* clean monoclinic HfO2(001) slab, C atom (in C3H7O; bonded to H, O and 2 C) of reacted iPrOH (split into C3H7O (on Hf) and H (on O)), surface concentration Γ = 0.95 nm⁻²: r2SCAN+rVV10 (remark: the surface is metastable, as it has a lower form; other products may be lower) d_C-H 1.10 Å, d_C-O 1.44 Å, d_C-C 1.52 Å, z − z(top heavy atom of the adsorbate-free surface) 2.1 Å
* Si0.5Ge0.5(100)(2×1) surface with one chlorine atom bonded to each end of every dimer, C atom (in C2H6, which has no bond to the surface; bonded to 3 H and C; one of 2 alike) of reacted InMe3 (split into CH3ClIn (with Cl from the slab, on Si) and C2H6 (with no bond to the surface)), surface concentration Γ = 0.82 nm⁻²: r2SCAN+rVV10 (remark: one random arrangement of the alloy; other products may be lower) d_C-H 1.09 Å, d_C-C 1.52 Å, z − z(top heavy atom of the adsorbate-free surface) 3.8 Å
* clean (100) surface of MgO, C atom (in C5HF6O2; bonded to H and 2 C) of reacted hexafluoroacetylacetone (enol) (split into C5HF6O2 (on Mg) and H (on O)), surface concentration Γ = 0.71 nm⁻²: r2SCAN+rVV10 (remark: other products may be lower) d_C-H 1.08 Å, d_C-C 1.41 Å, z − z(top heavy atom of the adsorbate-free surface) 2.7 Å
* bare Cu2O(111), C atom (bonded to 2 H, C and S) of intact adsorbed EtSH, coverage 0.81 per nm²: r2SCAN+rVV10 (remark: another termination may be more stable; the surface is metastable, as it has a lower form) d_C-H 1.09 Å, d_C-C 1.52 Å, d_C-S 1.84 Å, z − z(top heavy atom of the adsorbate-free surface) 2.6 Å
* amorphous Si3N4 with 4.3 NH2 and 4.3 NH per nm², C atom (in a molecule with no bond to the surface; bonded to 3 H and Si; one of 2 alike) of intact adsorbed SiMe2(NMe2)2, coverage 0.86 per nm²: r2SCAN+rVV10 (remark: one small patch, and a learned potential made the glass; the surface is metastable, as it has a lower form) d_C-H 1.09 Å, d_C-Si 1.87 Å, z − z(top heavy atom of the adsorbate-free surface) 4.0 Å
* clean (110) surface of GaAs, C atom (bonded to H, 2 C and Pt) of intact adsorbed Pt(MeCp)Me3, surface concentration Γ = 0.74 nm⁻²: r2SCAN+rVV10 (remark: partly dissociated, with a bond stretched by over 18%) d_C-H 1.08 Å, minimum bond distance r_min(C–C) 1.41 Å, longest C–C bond length 1.48 Å, d_C-Pt 2.29 Å, z − z(top heavy atom of the adsorbate-free surface) 1.5 Å
* Mo(110), with half a layer of O in threefold hollows (2×1), C atom (in C4H10O3P; bonded to 2 H and 2 C; one of 2 alike) of reacted BuPO3H2 (split into C4H10O3P (on Mo) and H (on O)), coverage 0.55 per nm²: r2SCAN+rVV10 (remark: other products may be lower) d_C-H 1.10 Å, d_C-C 1.52 Å, z − z(top heavy atom of the adsorbate-free surface) 3.9 Å
* bare Ge(100) in the p(2×2) buckled-dimer reconstruction, C atom (in C5H5; bonded to H and 2 C; C-C 1.36 to 1.45 Å; one of 2 alike) of the adsorbed product of the step MgCp2 → Mg(C5H5)* + C5H5*, surface concentration Γ = 0.78 nm⁻²: r2SCAN+rVV10 (remark: the product may have lower forms) d_C-H 1.08 Å, z − z(top heavy atom of the adsorbate-free surface) 1.1 Å
* hydroxylated anatase TiO2(001) surface (4.7 terminal OH/nm²), C atom (in C10H31N5Ta; bonded to 3 H and N; one of 10 alike) of reacted Ta(NMe2)5 (turned into C10H31N5Ta (with H from the slab, on O)), surface concentration Γ = 0.78 nm⁻²: r2SCAN+rVV10 (remark: the real surface's full reconstruction is left out; other products may be lower) d_C-H 1.09 Å, d_C-N 1.48 Å, z − z(top heavy atom of the adsorbate-free surface) 2.4 Å
* clean (10-10) surface of AlN, C atom (bonded to 3 H and C; one of 4 alike) of intact adsorbed Hf(NEtMe)4, surface concentration Γ = 0.59 nm⁻²: r2SCAN+rVV10 (remark: partly dissociated, with a bond stretched by over 18%; at best metastable, as a reacted form is lower) d_C-H 1.09 Å, d_C-C 1.53 Å, z − z(top heavy atom of the adsorbate-free surface) 2.9 Å
* bare hexagonal La2O3(0001), C atom (bonded to H and 2 O, and to O of the surface) of intact adsorbed HCOOH, coverage 0.83 per nm²: r2SCAN+rVV10 (remark: at best metastable, as a reacted form is lower; a bond of the surface opens) d_C-H 1.10 Å, shortest C–O bond length 1.34 Å, maximum bond distance r_max(C–O) 1.58 Å, d(C–O_surf) 1.34 Å, z − z(top heavy atom of the adsorbate-free surface) 1.5 Å
* clean (110) surface of NiAl, C atom (bonded to 3 H and C) of intact adsorbed EtNH2, surface concentration Γ = 1.08 nm⁻²: r2SCAN+rVV10 d_C-H 1.09 Å, d_C-C 1.52 Å, z − z(top heavy atom of the adsorbate-free surface) 4.6 Å
* fluorinated wurtzite ZnO(10-10), with 11.9 F per nm², C atom (bonded to H and 2 C; one of 5 alike) of intact adsorbed aniline, coverage 0.75 per nm²: r2SCAN+rVV10 (remark: the surface is metastable, as it has a lower form; a bond of the surface opens) d_C-H 1.08 Å, d_C-C 1.39 Å, z − z(top heavy atom of the adsorbate-free surface) 1.7 Å
* H/Ru(0001) (1 ML, fcc hollow), C atom (in a molecule with no bond to the surface; bonded to H, O and C) of intact adsorbed benzaldehyde, surface concentration Γ = 0.99 nm⁻²: r2SCAN+rVV10 d_C-H 1.11 Å, d_C-O 1.21 Å, d_C-C 1.47 Å, z − z(top heavy atom of the adsorbate-free surface) 3.6 Å
* (111) surface of TiN with a full NH overlayer where the next nitrogen layer would lie, C atom (bonded to 3 H and Al; one of 3 alike) of intact adsorbed AlMe3, surface concentration Γ = 1.08 nm⁻²: r2SCAN+rVV10 (remark: an idealized termination) d_C-H 1.10 Å, d_C-Al 2.00 Å, z − z(top heavy atom of the adsorbate-free surface) 2.9 Å
* hydroxylated α-Al2O3(1-102) substrate with 4.1 × 10¹⁴ terminal and 4.1 × 10¹⁴ bridging OH groups per cm², C atom (bonded to 3 H and C; 1.6 Å above the adsorbate-free surface's top heavy atom) of intact adsorbed acetylacetone (enol), surface concentration Γ = 0.82 nm⁻²: r2SCAN+rVV10 (remark: at best metastable, as a reacted form is lower) d_C-H 1.09 Å, d_C-C 1.49 Å